Computed values

According to r²SCAN, from the Fermi surface, B3Cr2 (Cmcm, #63) has a mean free-carrier plasma frequency ω_pl of 2.31 eV.

According to r2SCAN, Ge2Re (C2/m, #12) has a shear modulus G of 104 GPa and a Young's modulus E of 259 GPa.

According to PBEsol, CdSnSb2 (I-42d) (wavelength: 555, thickness: 200) has a solar-weighted absorptance of a planar surface of 55 %, a light transmittance τ_v of a layer of thickness 200 nm under daylight illumination of 0.00 %, a width of the hyperbolic energy window of 0.00 eV and a polarised reflectance contrast ΔR at 555 nm of 0 points.

According to at 0 K, r²SCAN, chalcopyrite As2MgSi (I-42d, #122) has a largest clamped electro-optic coefficient of 3.14 pm/V, a maximum clamped EO figure of merit n³r/ε_r (ε_r in the field direction) of 7.44 pm/V and a constant-strain EO figure of merit n³r in the most favorable direction of 80.5 pm/V.

According to LDA, Sc6Te2Zn (P-62m, #189) has a magnetic moment of 0.00 μB/atom.

According to BSE on r²SCAN, AgGaHg2S4 (I-42m, #121) has a X-ray linear dichroism (XLD) at the sulfur K edge of 0.05 Mb and a BSE core-exciton binding energy of the first S K-edge peak of -1.7 eV.

At the r²SCAN+rVV10 level, the (0001) face of Al2Se3 (R-3m, #166) shows an E_vac − E_VBM of 6.54 eV.

At the HSE06+D3 level, Ca4OP2 (I4/mmm, #139) shows a calculated electronic band gap of 1.99 eV.

At the r2SCAN level, In5P3Te3 (Pc, #7) shows a ΔH_f of -0.40 eV per atom.

At the Boltzmann equation in r²SCAN level, zinc-blende BN shows a relative coherence contribution to the lattice thermal conductivity at 300 K (BTE, r2SCAN) of 0.00 %, a lattice thermal conductivity anisotropy ratio κ_max/κ_min at 300 K (BTE, r2SCAN) of 1.00, a lattice thermal conductivity along the least conductive direction at 300 K (BTE, r2SCAN) of 849.88 W/(m·K), an average frequency-normalised phonon linewidth at 300 K (Boltzmann transport, r2SCAN) of 0.00 % and an average κ_L (r2SCAN, 300 K) of 849.88 W/(m·K). In experiments on it, the thermal conductivity is 6 W/(cm K) (cubic, polycrystal).

At the r2SCAN level, huntite-type B4LaO12Sc3 shows a largest principal value of the r2SCAN BTE lattice thermal conductivity tensor at 300 K of 2.88 W/(m·K).

At the r²SCANh level, Sr3Al2As4 (C2/c) shows a calculated electronic band gap of 1.97 eV.

According to r²SCAN+rVV10, the (121) surface of Pb(BF4)Cl (Pmn21) has a surface energy γ of 0.38 J m⁻².

At the r²SCAN+rVV10 level, CdDy2Te4 (Fd-3m, #227) shows a density ρ of 6.44 g/cm^3 and a signed distance to the hull of all other phases (positive above) of 22 meV atom⁻¹.

At the r2SCAN level, ordered Mg0.75Cd0.25S (P-43m, #215) shows a largest principal value of the r2SCAN BTE lattice thermal conductivity tensor at 300 K of 12.69 W/(m·K) and a r2SCAN gain in phonon thermal conductivity at 300 K with all elements monoisotopic of 3.39 %.

At the r²SCAN+U level, CrLi3O4 (Pmn2_1, #31) shows a shear modulus G of 35 GPa and a Young's modulus E of 89 GPa.

At the r²SCAN+U, Reuss's bound at 300 K level, F6NiPb (R-3, #148) shows a bulk modulus at 300 K (Reuss average, r2SCAN+U) of 21.4 GPa.

At the r2SCAN level, the (001) surface of Y3Rh6Ga5 (Pmmn) shows a surface energy γ of 1.45 J m⁻².

At the r2SCAN level, Co2Ge3 (C2/c, #15) shows a √⟨v_F²⟩ of 2.14 10⁵ m/s, an a-axis plasma frequency of 1.78 eV, a Drude plasma frequency for E ∥ b of 1.70 eV and a plasma frequency for light polarized along c of 1.57 eV.

At the r2SCAN level, TaW7 (P4/mmm, #123) shows a ΔH_f of -0.06 eV per atom.

According to r²SCAN+rVV10, As2Bi4S3 (P-3m1, #164) has a bulk elastic modulus of 39 GPa.

According to r2SCAN, CuFe3Pt4 (P4/mmm, #123) has a shear modulus G of 86 GPa and a Young's modulus E of 229 GPa.

According to r²SCAN+rVV10, Bi3Te2Se2 (C2/m) has a volume of 32.9 Å^3/atom.

At the r2SCAN level, B2O8Si2Sr (Pnma, #62) shows a ΔH_f of -3.00 eV per atom.